Computed values

When a neutral missing Al atom in ScAl₂P₃ (P6̄m2) (periodic cell with 24 atoms) is calculated with DFT-PBEsol, the electronic DOS in a window of about ±0.4 eV centered on the Fermi energy is 0.486 states/eV per atom.